r2SCAN+rVV10 gives the reaction O(surface) + Br2(g) → 2 Br(surface) + 1/2 O2(g) on initially bare tetragonal SrTiO3(001), SrO-ended, after replacing 0.8 O per nm² by 2 Br each (1.21 nm² cell) (remark: not checked against measurements) a mean energy change of the reaction on going from zero to this coverage of -2.48 eV. rev-vdW-DF2//r2SCAN+rVV10 predicts that the reaction 1/2 F2(g) → F(surface) on initially bare HfN(100), after adsorbing 29.4 F per nm² (0.81 nm² cell) (remark: not checked against measurements; a rebuilt layer, which a real surface needn't reach; the slab may be too thin) has a mean energy change of the reaction on going from zero to this coverage of -4.13 eV and an interval-averaged reaction energy (coverage from 19.6/nm² to the current coverage) of -3.41 eV.